| Formula | System | Theory | Remark | Result |
|---|---|---|---|---|
| bare Rh(111) surface | ordered monolayer of the phosphonic acid C12H27O3P (R-PO(OH)2 → RPO3* + H2, R = dodecyl), 4.6 molecules/nm², 2 per cell | BEEF-vdW on rev-vdW-DF2 geometries | this kind of calculation missed its lab check; such changes were mostly too negative | ΔWF upon coating -0.88 eV |
| adsorbate-free β-phase Ga₂O₃(010) | ordered monolayer of the alcohol C18H38O (R-OH → RO* + H*, R = octadecyl, H* on a surface anion), 1.46 molecules/nm², 1 per cell | optB88-vdW on rev-vdW-DF2 geometries | this kind of calculation missed its lab check; such changes were mostly too negative; includes a rearrangement of the surface | change in work function after coating, taken as the vacuum-level step with band bending neglected -0.15 eV |
| clean (100) facet of TiN | ordered monolayer of the thiol C6HF5S (R-SH → RS* + ½ H2, R = pentafluorophenyl), 3.2 molecules/nm², 2 per cell | r2SCAN+rVV10 on rev-vdW-DF2 geometries | this kind of calculation missed its lab check; such changes were mostly too negative | ΔWF upon coating 2.38 eV |
| bare MgO(100) | ordered monolayer of the sulfonic acid C12H26O3S (R-SO3H → RSO3* + H*, R = dodecyl, H* on a surface anion), 4.55 molecules per nm², 2 per cell | rev-vdW-DF2 | this kind of calculation missed its lab check; such changes were mostly too negative | change in work function after coating, taken as the vacuum-level step with band bending neglected 1.29 eV |
| clean (101̄0) facet of AlN | ordered monolayer of the carboxylic acid C12H25NO2 (R-COOH → RCOO* + H*, R = 11-aminoundecyl, H* on a surface anion), 2.59 molecules/nm², 2 per cell | rev-vdW-DF2 | this kind of calculation missed its lab check; such changes were mostly too negative | change in work function after coating, taken as the vacuum-level step with band bending neglected -1.41 eV |
| bare Ta(110) surface | ordered monolayer of C6H6O (R-OH → RO* + ½ H2, R = phenyl), 4.35 molecules/nm², 2 per cell | r2SCAN+rVV10 on rev-vdW-DF2 geometries | this kind of calculation missed its lab check; such changes were mostly too negative; a ring has leant over, and binds through its carbons | ΔWF upon coating -2.07 eV |
| bare Ag(111) surface | ordered monolayer of the phosphonic acid C6H2F5O3P (R-PO(OH)2 → RPO3H* + ½ H2, R = pentafluorophenyl), 3.47 molecules/nm², 2 per cell | rev-vdW-DF2 | this kind of calculation missed its lab check; such changes were mostly too negative | ΔWF upon coating 1.09 eV |
| clean (101̄0) facet of GaN | ordered monolayer of the carboxylic acid C7H5F9O2 (R-COOH → RCOO* + H*, R = 1H,1H,2H,2H-perfluorohexyl, H* on a surface anion), 2.03 molecules/nm², 1 per cell | BEEF-vdW on rev-vdW-DF2 geometries | this kind of calculation missed its lab check; such changes were mostly too negative | change in work function after coating, taken as the vacuum-level step with band bending neglected -0.02 eV |
| bare SnO₂(110) in the rutile structure | ordered monolayer of the sulfonic acid C4H10O3S (R-SO3H → RSO3* + H*, R = butyl, H* on a surface anion), 2.33 molecules/nm², 1 per cell | r2SCAN+rVV10 on rev-vdW-DF2 geometries | this kind of calculation missed its lab check; sensitive to the slab's thickness; such changes were mostly too negative | change in work function after coating, taken as the vacuum-level step with band bending neglected -2.01 eV |
| α-quartz SiO2(10-10) with 7.6 vicinal silanols per nm² | ordered monolayer of the aminosilane C16H37NSi (O-H* + R-SiMe2(NMe2) → O-SiMe2R* + HNMe2, R = dodecyl), 2.55 molecules/nm², 2 per cell | optB88-vdW on rev-vdW-DF2 geometries | this kind of calculation missed its lab check; such changes were mostly too negative | change in work function after coating, taken as the vacuum-level step with band bending neglected -1.13 eV |
| clean (110) facet of NiAl | ordered monolayer of the alcohol C18H38O (R-OH → RO* + ½ H2, R = octadecyl), 3.46 molecules/nm², 2 per cell | optB88-vdW on rev-vdW-DF2 geometries | this kind of calculation missed its lab check; such changes were mostly too negative; noisy by about 0.05 eV | ΔWF upon coating -1.75 eV |
| adsorbate-free β-phase Mo₂N(001) | ordered monolayer of the thiol C8H18S (R-SH → RS* + ½ H2, R = octyl), 5.54 molecules/nm², 1 per cell | r2SCAN+rVV10 on rev-vdW-DF2 geometries | this kind of calculation missed its lab check; r2SCAN+rVV10's magnetism here may be an artefact; such changes were mostly too negative | ΔWF upon coating -1.27 eV |